barium zirconate (100)/InGaO3 (11-20) junction by r2SCAN+rVV10 with HSE06 band edges -> valence-band offset (BaZrO3 minus InGaO3) -0.42 eV, conduction-band offset (BaZrO3 minus InGaO3) 0.96 eV
P21/m TiS3(001) on F-43m AlAs(110) by r2SCAN+rVV10 with HSE06 band edges -> valence-band offset (TiS3 minus AlAs) -0.67 eV, conduction-band offset (TiS3 minus AlAs) -1.57 eV
F-43m BeTe(110) on I-42d CdSiAs2(110), fit 3 by r2SCAN+rVV10 (remark: this method missed its lab check) -> valence-band offset (BeTe minus CdSiAs2) -0.06 eV, conduction-band offset (BeTe minus CdSiAs2) 0.86 eV
lanthanum oxybromide (001)/silicon (100) junction by r2SCAN+rVV10 with HSE06 band edges -> valence-band offset (LaOBr minus Si) -2.99 eV, conduction-band offset (LaOBr minus Si) 0.92 eV
palladium sulfide (001)/cubic lead titanate (100) junction by r2SCAN+rVV10 with HSE06 band edges -> valence-band offset (PdS minus PbTiO3) 1.16 eV, conduction-band offset (PdS minus PbTiO3) -0.67 eV
yttrium orthosilicate (10-1)/cadmium telluride (100) junction by r2SCAN+rVV10 with HSE06 band edges -> valence-band offset (Y2SiO5 minus CdTe) -3.04 eV, conduction-band offset (Y2SiO5 minus CdTe) 2.23 eV
Pnma SrZrO3(010) on Fm-3m SrS(100) by r2SCAN+rVV10 with HSE06 band edges -> valence-band offset (SrZrO3 minus SrS) -2.07 eV, conduction-band offset (SrZrO3 minus SrS) -0.18 eV
cubic cadmium selenide (110)/NbRuSb (110) junction by r2SCAN+rVV10 with HSE06 band edges -> valence-band offset (CdSe minus NbRuSb) -1.38 eV, conduction-band offset (CdSe minus NbRuSb) -0.99 eV
P63mc InN(11-20) on F-43m CuBr(110) by r2SCAN+rVV10 with HSE06 band edges -> valence-band offset (InN minus CuBr) -0.53 eV, conduction-band offset (InN minus CuBr) -2.04 eV
boron carbide (010)/silicon diselenide (100) junction by r2SCAN+rVV10 with HSE06 band edges -> valence-band offset (B4C minus SiSe2) 0.51 eV, conduction-band offset (B4C minus SiSe2) 1.64 eV
OsAs2 (010)/magnesium heptaboride (001) junction by r2SCAN+rVV10 with HSE06 band edges -> valence-band offset (OsAs2 minus MgB7) 0.02 eV, conduction-band offset (OsAs2 minus MgB7) -0.88 eV
aluminum arsenide (111)A/gallium phosphide (111)B junction, fit 3 by r2SCAN+rVV10 with dielectric-dependent hybrid r2SCAN band edges (remark: not checked against measurements) -> valence-band offset (AlAs minus GaP) 0.01 eV, conduction-band offset (AlAs minus GaP) -0.06 eV
cubic zinc sulfide (110)/hafnium triselenide (001) junction by r2SCAN+rVV10 with HSE06 band edges -> valence-band offset (ZnS minus HfSe3) -0.41 eV, conduction-band offset (ZnS minus HfSe3) 2.17 eV
P-4m2 AlInP2(112) [zincblende (110)] on I-42d ZnSnP2(110), fit 2 by r2SCAN+rVV10 with HSE06 band edges (remark: not checked against measurements) -> valence-band offset (AlInP2 minus ZnSnP2) -0.31 eV, conduction-band offset (AlInP2 minus ZnSnP2) 0.16 eV
ruthenium diantimonide (110)/TiPtSn (110) junction by r2SCAN+rVV10 with HSE06 band edges -> valence-band offset (RuSb2 minus TiPtSn) -0.12 eV, conduction-band offset (RuSb2 minus TiPtSn) -0.80 eV
bismuth metasilicate (110)/gadolinium scandate (100) junction by r2SCAN+rVV10 with HSE06 band edges (remark: 4f levels left out) -> valence-band offset (Bi2SiO5 minus GdScO3) 0.31 eV